When Ni3Sn4 (space group C2/m) (crystal structure from r²SCAN, cell edges b, c, a in order of increasing length) is calculated with HSE06 + Boltzmann transport with a constant mean free path (remark: the same calculation in r2SCAN missed its lab check; so anisotropic that a polycrystal's value can lie far from the mean), the apparent carrier concentration from the magnitude of the mean Hall coefficient at 295 K is 1.90 ×10²² cm⁻³ and the carrier Hall mobility normalised to a mean free path of 1 nm at 295 K is 2.36 cm² V⁻¹ s⁻¹.